First-principles data

With r²SCAN+rVV10, we obtain for Fm-3m Co(100) grown on Fm-3m SrPo(100) a shortest distance across of 3.00 Å and an interface dipole of 1.59 eV.

With r²SCAN+rVV10, we obtain for P6₃/mmc InSe(0001) grown on P2₁/m Zn₃Mo₂O₉(001) a work of separation of 0.339 J/m², a shortest distance across of 2.81 Å and an interface dipole of -0.616 eV.

Calculations on P4/nmm BiOCl(001) on Fm-3m AgBr(100) with r²SCAN+rVV10 with HSE06 band edges yield a valence offset (film less substrate) of -2.06 eV and a conduction offset (film less substrate) of -0.645 eV.

Calculations on Nb(110) in contact with Sn-terminated Ti₂SnC(0001) with r²SCAN+rVV10 yield a work of separation of 3.65 J/m², a work of adhesion (at most twice the metal's surface energy) of 3.65 J/m², a contact angle of 61.9 degrees and a spacing of 2.38 Å.

With r²SCAN+rVV10, we obtain for R-3m Pt3Te4(0001) on Fm-3m LiH(100) (remark: this method failed a lab check: work of separation) a work of separation of 0.291 J/m².

Calculations on Fm-3m BaTe(100) grown on Fd-3m Si(100) with r²SCAN+rVV10 yield a work of separation of 0.671 J/m², a shortest distance across of 2.61 Å and an interface dipole of -1.71 eV.

Calculations on monoclinic Na₂AlSi₃ON₅ (space group No. 7) with HSE06 yield a calculated least direct gap of 5.30 eV.

Calculations on Fm-3m NaH(100)/R3c LiNbO₃(11-20) with r²SCAN+rVV10 with HSE06 band edges yield a valence offset (film less substrate) of 2.13 eV and a conduction offset (film less substrate) of 1.99 eV.

Calculations on P6₃/m Ba₄Ta₂O₉(10-10)/I4₁/amd TaBO₄(100), fit 2 with r²SCAN+rVV10 with HSE06 band edges yield a valence offset (film less substrate) of 0.968 eV and a conduction offset (film less substrate) of 1.27 eV.

With r²SCAN+rVV10, we obtain for Pmc2₁ ScAlN₂(010) [wurtzite (10-10)] grown on P4₂/mbc SeO₂(100) a work of separation of 1.38 J/m², a shortest distance across of 1.88 Å and an interface dipole of -3.77 eV.

With r²SCAN+rVV10, we obtain for P6₃/mmc Zr(10-11) grown on R-3m B₆P(10-11) (remark: this method failed a lab check: work of separation) a work of separation of 4.69 J/m².

With r²SCAN+rVV10, we obtain for P6₃/mmc Sr(0001) grown on Cmcm ZrSi₂(010), fit 3 a shortest distance across of 2.93 Å and a contact potential of -2.68 eV.